{"formula": "clean Si(001)-2×1", "case": "band of the Si-Si stretch of SiH3 bonded to Si (one mode per cell) at the reacting site after the step Si2H6(g) → Si2H5* + H* (at neighbouring atoms of two dimers in one row (bare Si and bare Ge)), 2.4 nm² cell", "xc": "r²SCAN+rVV10", "remark": "not checked against measurements; this method's intensities are noisy on Si and Ge, and weak ones by twofold or more; the product may have lower forms", "infrared intensity per cell for polarization perpendicular to the surface [km/mol]": 0.5}
{"formula": "OH-terminated α-cristobalite SiO2(101) with 4.9 single Si-OH groups per nm²", "case": "band of the Si-H stretch of SiH2 bonded to two O (2 modes per cell) at the reacting site after the step O-SiH3* + H2O → O-SiH2(OH)* + H2 (earlier: SiH3(NiPr2) binds at O-H and loses NiPr2 as HNiPr2), supercell cross-section 1.6 nm²", "xc": "PBEsol", "remark": "not checked against measurements; the product may have lower forms; rough, from few k-points", "sum of the two in-plane components of the infrared intensity per cell [km/mol]": 160}